GFN1-xTB (tight binding) run on cubic Ir₇Ta [Fm3̄m, cubic] finished: lowest zone-centre optic mode frequency (negative when imaginary) = 87.04 1/cm
MN12-L run on orthorhombic CuRu₄Ta₃ [Pmmm, orthorhombic], under uniaxial strain of +4.5% in the [001] direction finished: DOS near EF (about ±0.2 eV) = 0.277 states/eV per atom
mBEEF run on tetragonal PdNiLa₂ [P4/mmm, tetragonal] finished: E_f = -0.5 eV atom⁻¹
PBEsol+D3(BJ)+SOC run on orthorhombic ordered CsLi₂P₀.₅Sb₀.₅ [Pmm2, orthorhombic] finished: arithmetic mean of the Voigt and Reuss shear moduli = 12.84 GPa, E_VRH = 32.32 GPa, Hill-averaged Poisson ratio = 0.259, longitudinal wave velocity of the polycrystalline aggregate = 3.293 km/s, polycrystalline transverse sound velocity = 1.879 km/s
HSE06 run on MoZr2TiN4 [Cmmm] finished: E_f = -1.4 eV atom⁻¹
PBEsol+DMFT run on PdCuO2 [C2/m] finished: maximum dynamically screened moment of a d shell in the paramagnetic state = 0.079 μ_B, maximum equal-time d-shell moment = 1.141 μ_B, quasiparticle mass renormalisation = 1.074
r2SCAN run on orthorhombic V₂NbHfC₄ [Pmm2, orthorhombic] finished: DOS near EF (about ±0.2 eV) = 0.410 states/eV per atom
r2SCAN run on Heusler AlNi₂Ta, biaxial ε∥ = +0.5%, (001) plane finished: lowest zone-centre optic mode frequency (negative when imaginary) = 124.6 1/cm
r2SCAN run on cubic ordered Al₀.₂₅Ga₀.₇₅Te [Pm3̄m, cubic] finished: mean atomic volume = 25 Å3/atom
r2SCAN run on trigonal Ni₄PdCo [P3m1, trigonal] finished: E_f = 0.1 eV atom⁻¹
MS2 run on orthorhombic Sn₂CdZnLa₃ [Imm2, orthorhombic] (remark: doubtful: it includes the strain energy of another functional's geometry) finished: E_f = -0.7 eV atom⁻¹
WC run on hexagonal SnNi₆Sb [P6̄m2, hexagonal] (remark: doubtful: it includes the strain energy of another functional's geometry) finished: E_mix (ref. Ni₃Sn and Ni₃Sb, both P63/mmc) = -3.8 meV per atom
PET-OMAD-S (machine-learned potential) run on monoclinic ZrCs₂BrCl₅ [Cm, monoclinic] finished: polycrystalline transverse sound velocity = 1.310 km/s, ΘD (elastic) = 138.5 K
PBEsol run on rhombohedral B₄P₂AsSb [R3m, rhombohedral] finished: C33 = 347.9 GPa, C44 = 111.5 GPa, Hill-averaged Poisson ratio = 0.158, empirically estimated Vickers hardness = 18.78 GPa, longitudinal wave velocity of the polycrystalline aggregate = 8.138 km/s, polycrystalline transverse sound velocity = 5.185 km/s
HSE06 run on sphalerite (zinc sulphide), under uniaxial strain of +2% in the [001] direction finished: calculated band gap Eg = 3.3 eV; vs observed: unstrained ZnS (sphalerite, F-43m): band gap = 3.6 eV (at Γ)
HSE06 run on monoclinic Ni₂VCa₂ [C2/m, monoclinic] finished: E_f = 0.0 eV atom⁻¹